At the r²SCAN+rVV10 level, a slab model of the orthorhombic Pca21 ZrO₂ (100) surface (free-standing, 6 cation layers) (biaxially strained by +1.5%, bare surfaces, polar axis [001]) (remark: the same calculation in HSE06 missed its lab check; it may have no barrier to the lower form; only metastable; the k-mesh can miss a band edge) shows an E_vac − E_VBM(bulk) averaged over both surfaces of 7.69 eV.

At the HSE06 on r²SCAN+rVV10 geometries level, a free-standing (110) slab of tetragonal (P42/nmc) Hf₀.₅Zr₀.₅O₂ with 2 cation layers (bare surfaces, symmetry constraints applied, alternating planes of hafnium and zirconium, indices for lattice parameters 3.6, 3.6 and 5.2 Å) (remark: this method missed its lab check; keeps its phase only while its symmetry is held; the k-mesh can miss a band edge) shows an E_vac − E_VBM(bulk) averaged over both surfaces of 9.50 eV.

According to HSE06 on r²SCAN+rVV10 geometries, an unsupported (101) thin film of polar orthorhombic HfO₂ (space group Pmn21) with a thickness of 2 metal-atom layers (indexed using lattice constants 3.4 × 5.1 × 3.8 Å, uncoated, each face named for its polarity prior to relaxation) (remark: not checked against measurements; the film left that phase as it relaxed, and what it became depends on the search; the k-mesh can miss a band edge) has an ionization potential E_vac − E_VBM at the positively polarized surface of 8.32 eV, an IP (P⁻ surface) of 8.32 eV, an E_vac − E_CBM at the positive polar face of 2.40 eV, an electron affinity χ of the negatively poled surface of 2.40 eV and a calculated energy band gap (counting any surface states) of 5.91 eV.